Calculated properties

According to DFT (r2SCAN), Zr7P4 (P-1) has a lattice constant a of 3.626 Å, a lattice constant b of 8.128 Å and a lattice constant c of 14.82 Å.
At the hybrid DFT (HSE06) level, the (311) surface of Li2O (Fm-3m) (5.5 Å film) shows an ionization potential of 4.53 eV.
At the DFT (PBEsol) level, a (101) film of Fe4CoSi (about 11 Å thick (on the ordered crystal's own axes), with Mn for the outermost Fe) shows a work function of 4.10 eV.
At the DFT (r2SCAN) level, the (10-10) surface of NiCuSb2 (P-3m1) (10.5 Å film) shows a mean distance to the nearest neighbour of 2.528 Å, a distance between the film's outermost nuclei of 9.075 Å and a shortest distance between two atoms of 2.478 Å.